Simulation summary

| compound | symmetry | case | functional | remark | result |
|---|---|---|---|---|---|
| GaAl₃As₃Bi | R3m | - | HSE06 | - | elastic constant C44 35.05 GPa; Poisson's ratio (Hill average) 0.251; longitudinal speed of sound in a polycrystal 4.918 km/s; transverse speed of sound in a polycrystal 2.836 km/s; elastic Debye temperature 320.7 K |
| monoclinic double perovskite Sr₂CoWO₆ | - | Mo substitutional on W, 1-in-4 replacement | LC-ωPBE | - | net spin moment of the cell 12 μB; largest spin moment on one atom 2.688 μB |
| LaRhSi₃ | I4mm | neutral Rh monovacancy, 25-atom cell, chemical potentials of the pure elements | SevenNet-l3i5 (machine-learned potential) | - | formation energy 2.86 eV |
| MgCo₂P₂ | I4/mmm | Fe substitutional on Co, 1-in-10 replacement | LDA | doubtful: it includes the strain energy of another functional's geometry | substitution energy -0.05 eV |
| DyMn₂Ge₂ | I4/mmm | - | r2SCAN | - | calculated band gap 0.00 eV |
| Zr₄NO | I4₁md | - | SevenNet-0 (machine-learned potential) | - | formation energy -1.46 eV per atom |
| Ti4Co | I4/m | (100) surface, 14.0 Å film | PBEsol | - | work function 3.72 eV |
| BaPd₂Al₉ | P6/mmm | - | r2SCAN | - | density of states within about 0.4 eV of the Fermi level 0.331 states/eV per atom |